Computed values

[PBEsol on HSE06 geometries] hexagonal germanium oxide, point defect Mg_{Ge}, charge -1, spin 1/2, about C2 symmetry, nucleus: Ge with 4 O at 1.73 to 1.74 Å, 4.43 Å from the atom with the most spin, mean of 2 alike: e²qQ/h of ⁷³Ge = 8.38 MHz, atomic spin population (Voronoi partitioning) = 0.000 electrons
[DD-PBE0 on HSE06 geometries] A-lanthanum(III) oxide, Ge_{La}–Ge_{La}, charge +1, spin 1/2, about C1 symmetry, nucleus: Ge with 3 O at 1.80 to 1.87 Å, part of the defect and with the most spin (remark: this charge is never the stable one): e²qQ/h of ⁷³Ge = -27.1 MHz, atomic spin population (Voronoi partitioning) = 0.487 electrons
[PBEsol on HSE06 geometries] α-Al2O3 (R-3c), Ge on Al's site next to Ge on Al's site, charge -1, spin 1/2, about C1 symmetry, nucleus: Ge with 6 O at 2.05 to 2.31 Å, part of the defect, 3.43 Å from the atom with the most spin (remark: this charge is never the stable one): e²qQ/h of ⁷³Ge = -20.1 MHz, atomic spin population (Voronoi partitioning) = 0.004 electrons
[HSE] hafnon (hafnium orthosilicate), point defect Ge_{Hf}, charge +1, spin 1/2, about C1 symmetry, nucleus: Ge with 6 O at 1.89 to 2.01 Å, part of the defect, 2.91 Å from the atom with the most spin (remark: the sign means little, as η is near 1): e²qQ/h of ⁷³Ge = -24.9 MHz, EFG asymmetry parameter η = 0.91